Calculated properties

| Formula | Symmetry | System | Method | Result |
|---|---|---|---|---|
| AgCuIn2Bi2 | No. 22 | - | DFT-LDA | density of states N(E) averaged over approximately E_F ± 0.2 eV 0.392 states/eV per atom |
| GdPtP | No. 187 | (11-20) surface, 6.2 Å thick layer | r²SCAN | density of states N(E) averaged over approximately E_F ± 0.2 eV 0.337 states/eV per atom; spin polarisation in the vicinity of the Fermi level 13.88 %; max. atomic spin moment m_s 6.815 μ_B |